Simulation summary

Mn3FeAl4 (P4/mmm, #123) | DFT (r2SCAN) | heat of formation -0.29 eV/atom
cubic perovskite SrCrO3 (Pm-3m) | DFT (r2SCAN) | crystallographic density Dx 5.63 g/cc | ΔE vs. competing phases 23 meV atom⁻¹ | atomisation energy per atom 5.44 eV/atom | DOS at the Fermi level 0.45 per eV per atom
Sc6Co2In (Immm, #71) | DFT (r2SCAN) | width of the hyperbolic energy window 0.00 eV | C* value in CIELAB colour space 3 | L* 78 | CIELAB a* 0.00 | CIELAB b* 3 | minimum plasma energy over polarizations 1.48 eV
inverse spinel magnesium gallium oxide (P4122, #91) | DFT (r2SCAN) | net magnetization 0.00 Bohr magnetons per atom
BaPb2Bi2 (I4/mmm, #139), (114) facet | r²SCAN+rVV10 | γ_surf 0.44 J/m2
TcCo2Ga4 (P4/mmm, #123), (101) facet | DFT (r2SCAN) | WF 4.66 eV
Bi10Se3 (R-3m, #166) | r²SCAN+rVV10 | heat of formation -0.16 eV/atom
Ba5SbI4 (I4/m, #87) | r²SCAN+rVV10 | plasma frequency for light polarized along a 3.35 eV | intraband plasma frequency for b-axis polarisation 3.35 eV | ħω_p,c 3.92 eV | largest principal plasma frequency 3.92 eV
Nd2MnPtO6 (P21/c) | r²SCAN+U | heat of formation -2.59 eV/atom
Ca4Nb25O40 (P2/m, #10), (001) facet | DFT (r2SCAN) | WF 4.38 eV
Zr2Se2S (R-3m, #166) | r²SCAN+rVV10 | shear modulus μ 28 GPa | Young's modulus (Y) 71 GPa
Ti3SnO (Cmcm) | r²SCAN+rVV10 | atomic volume 14.7 A^3/atom
PbTi2O6 (Pbcn) | r²SCANh | static k value 39.4
Zn4BeS5 (I-4, #82) | TASK | theoretical difference between the minimum direct gap and the fundamental gap with the TASK functional 0.00 eV
RbSc5Te8 (C2/m, #12) | r²SCAN+rVV10 | shear modulus μ 20 GPa | Young's modulus (Y) 51 GPa
MgFeO(BO3) (Pnma, #62) | harmonic phonons in HSE06 (as a correction to r²SCAN's, with PBEsol+U's Born charges) | per-axis RMS thermal displacement of Mg atoms at 298 K from HSE06 0.074 Å | mean vibration frequency ⟨ω⟩ of magnesium atoms at the HSE06 level 318 cm-1
Ni3RuSi2 (Pmc21, #26) | DFT (r2SCAN) | net magnetization 0.00 Bohr magnetons per atom
ScV2O6 (Cm) | r²SCAN+U, with HSE06's ε∞ | maximum phonon frequency ω_max at Γ (with NAC) 928 cm-1 | greatest of the three principal refractive indices 2.51
Hf5Sn4 (P63/mcm, #193) | r²SCAN+rVV10 | heat of formation -0.48 eV/atom
Ba2LaBiO6 (C2/m, #12) | DFT (r2SCAN) | atomic volume 17.1 A^3/atom
Sn5Se6 (R-3m, #166) | HSE06 with spin-orbit coupling | bandgap calculated using HSE06 with SOC 0.00 eV | HSE06 topological band gap 0.00 eV
Ti2S (Pnnm) | DFT (r2SCAN) | current spin polarization (I_maj − I_min)/(I_maj + I_min) 0.00 % | lowest intraband plasma frequency over all polarization directions 1.86 eV | largest principal plasma frequency 2.66 eV | ρ × λ 23.0 10⁻¹⁶ Ω m² | resistivity–mean free path product along the most favorable axis 15.4 10⁻¹⁶ Ω m² | product of bulk resistivity and mean free path along the least favourable axis 31.8 10⁻¹⁶ Ω m²
Hf5C4N (Immm, #71) | DFT (r2SCAN) | atomic volume 12.3 A^3/atom
Ba3ZnO4 (Pnma, #62) | r²SCANh (remark: without LO-TO splitting) | highest-frequency Γ mode without LO–TO splitting 543 cm-1
TlHfTe2 (P-3m1, #164) | G₀W₀@r²SCAN | G0W0/r2SCAN relative band narrowing at EF 0.00 % | G0W0 occupied bandwidth (r2SCAN starting point) 8.45 eV | Fermi-level renormalisation factor Z from single-shot GW on r²SCAN 0.695
Ba8Mn8O21 (Pm, #6) | r²SCAN+U | atomic volume 14.2 A^3/atom
olivine-type CaMgGeO4 | DFT (r2SCAN) | theoretical E_gap 4.45 eV
TiTaN (P3m1, #156), (01-13) facet | DFT (r2SCAN) | γ_surf 2.99 J/m2
AgZn2InS4 (I-4, #82), carriers: electrons | full matrix elements in PBEsol, on HSE06's bands | electron mobility calculated with full electron–phonon matrix elements 490 cm²/(V s)
K3AsSe4 (Pnma) | hybrid DFT (HSE06) | theoretical smallest valence-to-conduction band separation at the same k-point 2.31 eV | crystallographic density Dx 3.18 g/cc | ΔE vs. competing phases -20 meV atom⁻¹
Sr2BeO3 (C2/c, #15) | DFT (r2SCAN) | bulk modulus B0 86 GPa
Cu2GeSeS2 (Imm2, #44) | r²SCAN+rVV10 | bulk modulus B0 80 GPa